Simulation summary

Crystal; Space group; Case; Theory; Remark; Result; observed
HfBa2OS3; Immm, orthorhombic; -; DFT-r2SCAN; -; conduction-band effective mass 0.61 mₑ; -
Ni2Pd; P-3m1, trigonal; (0001) surface plane, slab thickness = 12.4 Å; DFT-PBEsol; -; calculated energy gap 0.00 eV; -
Mn3Si2; R-3m, rhombohedral; -; DFT-r2SCAN; -; "volumetric mass density 5.319 g cm⁻³; mean nearest-neighbour (NN) spacing 2.431 Å; cell length a 5.079 Å; c-axis lattice parameter 18.53 Å; average nearest-neighbor distance around Si (CN = 6) 2.485 Å"; -
Ni3Pt3Fe2; I4122, tetragonal; neutral iron monovacancy, relative to the pure elements, supercell of 32 atoms; PET-OMat-S (machine-learned potential); -; formation enthalpy 1.40 eV; -
CaSr2NAs; Imma, orthorhombic; sulfur atom occupying an arsenic lattice site, on 1 of 6 sublattice sites; DFT (LDA); doubtful: it includes the strain energy of another functional's geometry; substitution energy -0.57 eV; -
SnMnSe4; P2/m, monoclinic; isolated sheet, 1-layer; rVV10; -; ΔEf -0.24 eV atom⁻¹; -
Sn2GeSi9; Pmm2, orthorhombic; neutral silicon-on-germanium antisite, relative to the pure elements, supercell of 48 atoms; r2SCAN+rVV10; doubtful: it includes the strain energy of another functional's geometry; formation enthalpy -0.01 eV; -
Nb2MoAlC2; P3m1; neutral Nb vacancy (site 4 of 4), 48-atom cell; DFT-HSE06; doubtful: the cells may differ in a second way, such as a distortion that only some of them made, so their differences needn't come from the stated change; DOS within ~0.4 eV of EF 0.367 states/eV per atom; -
Sb4Se4TeS; C2/m, monoclinic; -; rev-vdW-DF2; -; "VRH shear modulus G 22.82 GPa; Hill-averaged Young's modulus 56.83 GPa; highest Gamma-point phonon wavenumber of the calculated cell 199.0 cm-1; ΔH_mix relative to Sb2Se2Te (R-3m) and Sb2Se2S (R-3m) 20.19 meV per atom; VRH Poisson's ratio 0.245"; -
Ag2GaSnSe4; I-4; neutral Ga-on-Sn antisite, 40-atom cell, from the pure elements; DFT-r2SCAN; -; formation enthalpy -1.24 eV; -
KCNSe; Pbcm, orthorhombic; -; PET-OMAD-S (machine-learned potential); -; atomic volume 22.1 Å³ per atom; -
Sc5As4Se; Immm, orthorhombic; neutral scandium monovacancy (site 1 of 3), 30-atom supercell; DFT (LDA); -; DOS within ~0.4 eV of EF 0.187 states/eV per atom; -
Sn5PbSe6; C2/m, monoclinic; (010) surface plane, slab thickness = 12.7 Å; DFT-r2SCAN; -; surface energy σ 0.19 J/m^2; -
Ni2Cu7; P-31m; (10-10) surface, 15.0 Å film; DFT-HSE06; -; calculated energy gap 0.00 eV; -
AlAg2; C2/m, monoclinic; (100) surface plane, slab thickness = 19.8 Å; DFT-HSE06; -; DOS within ~0.2 eV of EF 0.263 states/eV per atom; -
NiCoSi; Pnma, orthorhombic; molybdenum atom occupying a cobalt lattice site, on 1 of 8 sublattice sites; DFT-PBEsol; -; DOS within ~0.4 eV of EF 0.830 states/eV per atom; -
Sc5Zn4Al; P4/mmm; (101) surface, 13.0 Å film; DFT-HSE06; doubtful: it includes the strain energy of another functional's geometry; surface energy σ 1.59 J/m^2; -
MgLa2CoC; P4/mmm; neutral La vacancy, 30-atom cell; DFT-r2SCAN; -; DOS within ~0.4 eV of EF 0.660 states/eV per atom; -
LaCsSTe; R3m, rhombohedral; -; SOGGA; -; "calculated largest Eg near the Fermi energy 1.458 eV; calculated HOMO-LUMO gap 1.458 eV"; -
ZnCd3S3Te; Cm, monoclinic; (010) surface plane, slab thickness = 8.3 Å; HISS; doubtful: it includes the strain energy of another functional's geometry; surface energy σ 0.26 J/m^2; -
GaCu2Ti; Fm-3m, cubic; (110) surface plane, slab thickness = 8.4 Å; r2SCAN+D3(BJ)-ATM; -; surface energy σ 2.02 J/m^2; -
stannite Cu2ZnGeS4; I-42m; Pd substituting for Zn, 1 in 5; DFT-PBEsol; -; "calculated largest Eg near the Fermi energy 0.225 eV; calculated HOMO-LUMO gap 0.000 eV"; undoped Cu2ZnGeS4 (stannite, I-42m): band gap 2.25 eV (300 K, direct)
Cu2Sb2S5; -; titanium atom occupying an antimony lattice site in a sheet, on 1 of 8 sublattice sites; DFT-PBEsol; -; substitution energy -3.31 eV; -
Zn2CuTa; -; thin (110)-oriented layer, around 8 angstroms thick, outermost copper swapped out for cobalt; PBEsol+DMFT; -; "max. long-lived d moment (PM state) 0.960 μ_B; largest unscreened (instantaneous) d-shell local moment 1.515 μ_B; m*/m_band 2.400"; -
CuCoRu; -; thin (10-10)-oriented layer, thickness t ≈ 9 Å; DFT-PBEsol; -; "DOS within ~0.2 eV of EF 1.226 states/eV per atom; spin polarization near the Fermi level -2.66 %; maximum site-projected spin moment 1.743 μ_B"; -
GaCuRhTa; F-43m, cubic; (110) surface plane, slab thickness = 10.8 Å; DFT-r2SCAN; -; work function Φ 4.72 eV; -
LaGa; C2/c; Sn substituting for Ga, 1 in 14; DFT-HSE06; doubtful: it includes the strain energy of another functional's geometry; substitution energy -0.58 eV; -
CuZrHf4; P4/mmm, tetragonal; scandium atom occupying a zirconium lattice site, on 1 of 4 sublattice sites; AM05; -; DOS within ~0.4 eV of EF 1.064 states/eV per atom; -
AlFe; Pm-3m, cubic; mercury atom occupying an aluminum lattice site, 25% Hg doping; DFT-PBEsol; -; "DOS within ~0.4 eV of EF 1.138 states/eV per atom; spin polarization near the Fermi level -51.87 %; total spin moment per cell 3.998 μ_B; maximum site-projected spin moment 1.075 μ_B"; -
Ba2SrNBi; P4/mmm, tetragonal; neutral strontium monovacancy, 30-atom supercell; DFT-HSE06; doubtful: the moment doesn't fit the electron count, so bands are partly filled on this k-mesh; "calculated HOMO-LUMO gap 0.000 eV; total spin moment per cell 1.5 μ_B; maximum site-projected spin moment 0.286 μ_B"; -
AgCu2; Fd-3m; neutral Ag-on-Cu antisite, 48-atom cell, Cu-rich; r2SCAN+SOC; -; formation enthalpy 0.25 eV; -
TiZrHf2Ba4S12; I4mm, tetragonal; -; TM; -; ΔEf -1.93 eV atom⁻¹; -